B3P2As (I-4m2) was studied in DFT-PBEsol, where its volume per atom equals 12.2 Å³ per atom.
Eu2Hg6Zn3 (R-3c) was studied in PBE+U, where its volume per atom equals 24.3 Å³ per atom.